Calculated properties

* Cs-Cu-Tl-Bi compound CsCuTlBi [R3m]: MACE-MPA-0 (machine-learned potential) arithmetic mean of the Voigt and Reuss shear moduli 8.36 GPa, aggregate Young's modulus Y (VRH) 21.72 GPa, single-crystal elastic constant C11 32.30 GPa, single-crystal elastic constant C12 14.67 GPa, single-crystal elastic constant C13 13.17 GPa, single-crystal elastic constant C33 20.72 GPa
* Cs$_{2}$Cu$_{2}$CrTe$_{4}$ (cesium copper chromium telluride) [C2/m]: DFT-r2SCAN average DOS within approximately ±0.2 eV of the Fermi level 0.340 states/eV per atom, spin polarisation of the electronic states near the Fermi level 10.15 %, largest single-site spin moment (m$_{max}$) 3.352 μ_B
* IrPtNiSi$_{3}$ (iridium platinum nickel silicide) [Pmm2], on the lattice of CoPtNiSi3: mBEEF average DOS within approximately ±0.2 eV of the Fermi level 0.449 states/eV per atom
* CBr3F [Pnma], at 4.5 GPa: PET-OMAD-S+D3(BJ) (machine-learned potential) (remark: without LO-TO splitting) highest phonon wavenumber at q = 0 (without LO–TO splitting) 1037 1/cm
* Cs$_{2}$Cu$_{2}$SnTe$_{4}$ (cesium copper tin telluride) [C222]: DFT-HSE06 photon energy at which the absorption coefficient reaches 10 μm⁻¹ 2.553 eV, reflectance at 589 nm 21.28 %, real part of the complex refractive index at 589 nm 2.666, absorption index k at 589 nm 0.329, real part of the complex refractive index at 193 nm 1.813, absorption index k at 193 nm 1.863
* Ca$_{4}$Cd$_{2}$As$_{2}$BiSb [Cm]: DFT-r2SCAN average electron effective mass 0.13 m0
* orthorhombic SrCaY₄O₈ [Amm2]: M06-SX calculated band-gap energy 5.2 eV
* Pd-Ni-Bi compound Pd$_{6}$NiBi [P4/mmm]: DFT-r2SCAN (remark: doubtful) V/N 16 Å^3/atom
* ordered GaP$_{0.75}$As$_{0.25}$ [R3m]: PET-OMat-S+D3(BJ) (machine-learned potential) V/N 21 Å^3/atom
* CaSiN2 [P4/nmm]: DFT-HSE06 calculated density 3.488 g cm⁻³, mean nearest-neighbor separation 1.921 Å, lattice parameter a 3.517 Å, cell length c 7.405 Å, avg. NN distance at the Si site (5 neighbors) 1.856 Å
* HgGaBr4 [P-1], +4.5% biaxial strain in the (001) plane: r2SCAN+D3(BJ) E$_{strain}$ 6.147 meV/atom, mean biaxial stress (tension positive) 0.626 GPa
* Cd4Sn2STe5 [P3m1]: optB88-vdW (remark: doubtful: it includes the strain energy of another functional's geometry) E$_{f}$ -0.3 eV atom⁻¹